According to r²SCAN+SOC, V_Sn⁰ (next to 4 Si) in Sn2Si9C (P3m1, no. 156) (36-atom cell) has an electronic density of states near the Fermi level (within about 0.4 eV) of 0.153 states/eV per atom.
According to r²SCAN+SOC, a Ta6Cr5Mn(001) slab (Immm, no. 71) (6.5 Å film) has a work function φ of 4.6 eV.
At the DFT-r2SCAN level, Ni_Al (site 2 of 3) in La2PtPd3Al4 (P-4m2, no. 115) (1 in 16) shows a substitution energy of 1.4 eV.
At the DFT-r2SCAN level, V_Ge⁰ in ordered Sn0.25Ge0.125Si0.625 (Cmm2, no. 35) (32-atom cell, from the pure elements) shows an E_f of 2.4 eV.